Simulation summary

Compound & Symmetry & Functional & ΔE_f [eV per atom] \\
\hline
rhombohedral Li2TaBiO6 & R3 & DFT (LDA) & -2.3 \\